{"compound": "amorphous InGaZnO4 with a low mass density of 5.53 g cm⁻³", "system": "O atom (neighbours Ga at 1.86 Å (which has 4 O), In at 2.10 Å (4 O), In at 2.14 Å (5 O)), undefected host, quenched structure no. 6, broadening width 1 eV, energies corrected to reproduce the experimental peak in ZnO", "method": "r²SCAN with a full core hole", "remark": "such values missed their lab check; a learned potential made the glass", "O K-edge onset energy (σ = 0.25 Mb) [eV]": 531.75, "intensity-weighted mean energy of the O K-edge absorption (528–548 eV) [eV]": 538.24, "energy of the sole O K-edge XANES peak [eV]": 534.5}